Computed values

Crystal; Space group; Case; Theory; Remark; Result
Ag9GaSn17; I4mm, tetragonal; -; LDA; -; DOS within ~0.4 eV of EF 0.389 states/eV per atom
Ba2Au4Ga3Sn; P-4m2; neutral Ba vacancy, 30-atom cell; r²SCAN+SOC; -; DOS within ~0.4 eV of EF 0.431 states/eV per atom
Sc4ZrCu; P4/mmm, tetragonal; Sc_Zr (q = 0) center, 24-site supercell; r2SCAN; -; DOS within ~0.4 eV of EF 1.267 states/eV per atom
Ta3W; P4/mmm, tetragonal; V_Ta (q = 0) center (next to 4 Ta and 4 W), 32-site supercell; r²SCAN+SOC; doubtful: the average over energy may be far from the value at the Fermi level itself, and can even change the other way; DOS within ~0.4 eV of EF 0.985 states/eV per atom
La4As2SbBi; P2/m, monoclinic; V_La (q = 0) center (next to 3 As, 1 Bi and 2 Sb), 32-site supercell; MGGAC; -; DOS within ~0.4 eV of EF 0.183 states/eV per atom
Ba2Cu3O5; Cmmm, orthorhombic; V_O (q = 0) center (site 3 of 3), 50-site supercell; BLYP; -; DOS within ~0.4 eV of EF 0.284 states/eV per atom
Pt7Cu5; C2, monoclinic; Ga_Pt center (site 3 of 5), 1 of 21 replaced; HSE03; -; DOS within ~0.4 eV of EF 0.580 states/eV per atom
Sr2In; I4/mmm; neutral Sr vacancy, 27-atom cell; PBEsol; -; DOS within ~0.4 eV of EF 0.776 states/eV per atom
L12-ordered Au3Cu; -; Zn_Au center, 1 of 24 replaced; PBEsol; -; DOS within ~0.4 eV of EF 0.305 states/eV per atom
Nb5Si3; P63/mcm, hexagonal; Bi_Si center, Bi doping level: 16.7%; HSE06; doubtful: the average over energy may be far from the value at the Fermi level itself, and can even change the other way; DOS within ~0.4 eV of EF 0.426 states/eV per atom
Ca2Y4AlGaO2; I4/mmm; -; HISS; -; "DOS within ~0.4 eV of EF 0.359 states/eV per atom; G_VRH 60.65 GPa; E_VRH 145.5 GPa; maximum zone-centre vibrational frequency of the computational cell 418.2 cm^-1; Poisson's ratio (Voigt–Reuss–Hill average) 0.200; longitudinal sound velocity vl (polycrystalline) 6.013 km s⁻¹"
Sr5Al5Sn; P-6m2, hexagonal; Hg_Al center (3-fold site), 1 of 20 replaced; HSE06; -; DOS within ~0.4 eV of EF 0.324 states/eV per atom
Nb2MoSi2; P4/mbm; W substituting for Mo, 1 in 6; HSE06; -; DOS within ~0.4 eV of EF 0.460 states/eV per atom
SnSi3; Pm, monoclinic; -; GAM; -; DOS within ~0.4 eV of EF 0.112 states/eV per atom
Ta2Pd9Au; P4/mmm, tetragonal; Pd_Ta (q = 0) center, 24-site supercell; PBEsol; -; DOS within ~0.4 eV of EF 0.712 states/eV per atom
Mo3Ni; Pm-3n; -; PBEsol; -; "DOS within ~0.4 eV of EF 1.091 states/eV per atom; G_VRH 115.2 GPa; E_VRH 302.5 GPa; elastic tensor component C11 509.6 GPa; elastic tensor component C12 149.7 GPa; elastic tensor component C44 84.78 GPa"
Mn4RhCo3; I4/mmm, tetragonal; -; r²SCAN+rVV10; -; "DOS within ~0.4 eV of EF 0.729 states/eV per atom; spin polarization near EF 61.37 %; max. atomic spin moment ms 3.218 μB"
Ag5Al; Cmmm, orthorhombic; V_Ag (q = 0) center (site 2 of 3), 36-site supercell; AM05; -; DOS within ~0.4 eV of EF 0.299 states/eV per atom
Bi2Te3-type In2Te3; -; -; MS1; -; DOS within ~0.4 eV of EF 0.339 states/eV per atom
Sn7Ge6Si3; P3m1, trigonal; -; PBEsol; -; DOS within ~0.4 eV of EF 0.174 states/eV per atom
CsCl-type CoSi; Pm-3m; Sn substituting for Co, 1 in 16; PBEsol; doubtful: the cells may differ in a second way, such as a distortion that only some of them made, so their differences needn't come from the stated change; "DOS within ~0.4 eV of EF 0.413 states/eV per atom; total spin magnetic moment of the cell 0.000 μB; max. atomic spin moment ms 0.000 μB"
Hf3Zr4TiN8; R-3m, rhombohedral; Se_N center (next to 3 Hf and 3 Zr), 1 of 16 replaced; HSE06; -; DOS within ~0.4 eV of EF 0.280 states/eV per atom
fluorite-type PtSn2; Fm-3m, cubic; Ti_Sn center, 1 of 16 replaced; BEEF-vdW; -; DOS within ~0.4 eV of EF 0.398 states/eV per atom
Co7Cu3; P-6m2, hexagonal; -; PBEsol; -; "DOS within ~0.4 eV of EF 0.987 states/eV per atom; spin polarization near EF -54.59 %; max. atomic spin moment ms 1.608 μB"